Simulation summary

According to DFT-r2SCAN, Ba3Au4Sn2 (No. 12) has a Vzz(Sn) of -12.4 ×10²¹ V/m² and a η of the EFG at Sn of 0.47.